Simulation summary

| compound | symmetry | theory | ⟨dNN⟩ (Ca site, 4-fold coordination) [Å] |
|---|---|---|---|
| calcium scandium zirconium oxide (CaSc2ZrO6) | P21/c | DFT (PBEsol) | 2.195 |